First-principles data

RPBE//rev-vdW-DF2 run on RhCl3 adsorbed on the Rh(111) surface precovered with 7.9 × 10^14 NH/cm², surface cell area 1.01 nm² (remark: the same calculation in rev-vdW-DF2 missed its lab check on clean surfaces; an adsorbed state may be short-lived; it may split as it lands) finished: adsorption energy difference from the bare surface (positive if weaker) = 1.12 eV
optB88-vdW//rev-vdW-DF2 run on CH3CH2O adsorbate on Mo(110) precovered with ethylcyclopentadienyl at an areal density of 2.3 nm⁻², surface cell area 1.75 nm² (remark: the same calculation in rev-vdW-DF2 missed its lab check on clean surfaces; the clean surface's cell may differ in width) finished: adsorption energy difference from the bare surface (positive if weaker) = 0.18 eV